Calculated properties

When MgPd6Ag5 (Cmmm) is calculated with r²SCAN, the mean Bader basin volume (Mg) is 5.5 Å³, the mean Bader basin volume (Pd) is 17.6 Å³ and the mean Bader basin volume (Ag) is 16.0 Å³.
When orthorhombic perovskite sodium nickel fluoride is calculated with r²SCAN+U, the mean Bader basin volume (Na) is 7.9 Å³, the mean Bader basin volume (Ni) is 8.7 Å³ and the mean Bader basin volume (F) is 13.3 Å³.
When UMo6S8 (R-3) is calculated with r²SCAN, the mean Bader basin volume (U) is 21.1 Å³, the mean Bader basin volume (Mo) is 13.2 Å³ and the mean Bader basin volume (S) is 21.8 Å³.
When Ca2Rh5InGa2 (P4/mbm) is calculated with r²SCAN, the mean Bader basin volume (Ca) is 12.6 Å³, the mean Bader basin volume (Rh) is 20.8 Å³, the mean Bader basin volume (In) is 16.7 Å³ and the mean Bader basin volume (Ga) is 12.4 Å³.
We ran r²SCAN on Pd6AuSb (P4/mmm) and found that its mean Bader basin volume (Pd) is 15.4 Å³, its mean Bader basin volume (Au) is 17.6 Å³ and its mean Bader basin volume (Sb) is 16.6 Å³.
When Cs2Pd2Au (R-3m) is calculated with r²SCAN+rVV10, the mean Bader basin volume (Cs) is 64.0 Å³, the mean Bader basin volume (Pd) is 22.2 Å³ and the mean Bader basin volume (Au) is 27.4 Å³.
When AgBa$_3$As$_4$ (Immm, #71) is calculated with r²SCAN+rVV10, the mean Bader basin volume (Ba) is 29.7 Å³, the mean Bader basin volume (Ag) is 26.5 Å³ and the mean Bader basin volume (As) is 34.0 Å³.
We ran r²SCAN on SrCu4SbP2 (P4/mmm) and found that its mean Bader basin volume (Sr) is 18.0 Å³, its mean Bader basin volume (Cu) is 13.8 Å³, its mean Bader basin volume (Sb) is 25.0 Å³ and its mean Bader basin volume (P) is 22.0 Å³.
We ran r²SCAN on AmCa$_2$SbO$_6$ (Pc, #7) and found that its mean Bader basin volume (Ca) is 11.6 Å³, its mean Bader basin volume (Am) is 17.8 Å³, its mean Bader basin volume (Sb) is 8.8 Å³ and its mean Bader basin volume (O) is 14.0 Å³.
We ran r²SCAN on K$_2$B$_6$H$_6$ (potassium hexahydro-closo-hexaborate) (Fm-3m, #225) and found that its mean Bader basin volume (K) is 21.2 Å³, its mean Bader basin volume (B) is 8.6 Å³ and its mean Bader basin volume (H) is 12.6 Å³.
We ran r²SCAN on ZnFe$_5$Ta$_4$ (P4/mmm, #123) and found that its mean Bader basin volume (Ta) is 14.5 Å³, its mean Bader basin volume (Fe) is 13.7 Å³ and its mean Bader basin volume (Zn) is 12.8 Å³.
When Sn$_4$Cu$_4$Sr$_3$ (Immm, #71) is calculated with r²SCAN, the mean Bader basin volume (Sr) is 20.2 Å³, the mean Bader basin volume (Cu) is 20.8 Å³ and the mean Bader basin volume (Sn) is 32.1 Å³.